Computed values

- (110) ordered Ta0.5Nb0.5C surface (space group #123), 4.4 Å film: DFT (PBEsol) (remark: doubtful) N(E) within ~0.2 eV of EF 0.390 states/eV per atom
- Ag3Pt (space group Pm-3m): PBE+SOC (remark: doubtful) N(E) within ~0.2 eV of EF 0.321 states/eV per atom